Calculated properties

r²SCAN run on Ta₂Ni₃S₈ in Pbam finished: ρ = 5.37 g/cm^3, energy relative to competing phases = -33 meV atom⁻¹, cohesive energy = 4.99 eV per atom
r²SCAN run on ScPdAu₃ in Cm finished: bulk resistivity at room temperature = 13.2 μΩ-cm
GGA-PBEsol run on SrCa₆MgPd₂ in Fm-3m finished: E_f = -0.24 eV per atom
r²SCAN run on Mg₆Ti₂SiC in P3m1 finished: bandwidth of hyperbolic dispersion = 0.00 eV, C* (CIE L*C*h) = 4, CIELAB lightness = 91, a* = -1, color coordinate b* = 4, lowest of the three principal plasma energies = 1.56 eV
r²SCAN run on NaBaRhH4 in P4/nmm finished: calculated smallest direct gap = 1.30 eV
r²SCAN+rVV10 run on Hg₂GeTe₄ in I-4 finished: cell volume per atom = 32.6 Å³ per atom
r²SCAN+rVV10 run on LiYNiSn in F-43m finished: ρ = 6.61 g/cm^3, energy relative to competing phases = -6 meV atom⁻¹, cohesive energy = 4.21 eV per atom
HSE06 run on Zn₂BeWN₄ in Pc finished: calculated VBM–CBM gap = 3.95 eV
HSE06 run on AgBiSeBr₂ in Cmcm finished: calculated VBM–CBM gap = 1.30 eV
r²SCAN+U run on Li₅Ni₂CrO₄F₄ in C2/m finished: maximum on-site magnetic moment = 2.49 μ_B, spontaneous magnetization = 0.00 T, energetic preference for ferromagnetism over the lowest-lying alternative ordering = -4 meV per magnetic atom
GGA-PBE run on LaRhP in P6₃/mmc finished: ρ = 7.27 g/cm^3, energy relative to competing phases = 21 meV atom⁻¹, cohesive energy = 5.73 eV per atom, DOS(E_F) = 0.89 per eV per atom
r²SCAN run on Rb₅Na₇Lu₄F₂₄ in P1 finished: cell volume per atom = 15.9 Å³ per atom